When BaSrGa2Al2 (P4mm) is calculated with r2SCAN+SOC, the formation enthalpy is -0.5 eV per atom.